Crystal & Symmetry & Method & Remark & Result \\
\hline
tetracalcium phosphate (Ca4O9P2) & - & r2SCAN meta-GGA & without LO-TO splitting & top zone-centre optical mode 1133 1/cm \\
RhS2Br12 & R-3m & r²SCAN+rVV10 & - & heat of formation -0.11 eV/atom \\